[r2SCAN] BeCdSn2P4 [I-4, No. 82]: hole eff. mass (ab plane) = 0.35 m₀, mh* (∥ c) = 0.44 m₀
[r2SCAN+rVV10] BaSrNiRh [R3m]: magnetic moment = 0.15 μB/atom
[r2SCAN] SrAl5 [P6/mmm, No. 191]: reflectivity for light of wavelength 450 nm = 75 %, reflectivity for light of wavelength 550 nm = 70 %, reflectivity for light of wavelength 633 nm = 67 %, reflectivity for light of wavelength 650 nm = 68 %
[r2SCAN] Sc3ZrSi8 [Pmm2, No. 25]: plasma energy = 4.48 eV, root mean square (RMS) electron velocity on the Fermi surface = 6.56 ×10⁵ m/s, ρ·λ = 17.1 ×10⁻¹⁶ Ω m², min. plasma freq. = 2.57 eV, largest principal plasma frequency = 5.29 eV, resistivity × MFP along the best axis = 12.5 ×10⁻¹⁶ Ω m²
[r2SCAN+U] Ba2YFeO5 [P2_1/c, No. 14]: bulk modulus K = 79 GPa
[r2SCAN] Rh4GaGe3 [R3]: worst-axis ρ0λ = 16.8 ×10⁻¹⁶ Ω m²
[r2SCAN+rVV10] ErY2In3Te6 [C2/m, No. 12]: closest Er–Te contact distance = 3.06 Å, closest Y–Te contact distance = 3.09 Å, closest In–Te contact distance = 3.36 Å
[r2SCAN+SOC] C9H7FeO4 [P-1, No. 2]: r²SCAN energy gap with spin-orbit interaction = 2.14 eV